DFT results

formula & symmetry & method & remark & mixing energy relative to HfSiS and HfSiTe in the P4/nmm structure [meV/atom] \\
\hline
Hf$_2$Si$_2$TeS & P4mm & rev-vdW-DF2 & doubtful: it includes the strain energy of another functional's geometry & 35.34 \\